Calculated properties

## HoPt$_7$ (111) surface (space group Fm$\bar{3}$m, #225)
r2SCAN results
surface energy per unit area: 1.54 J m⁻²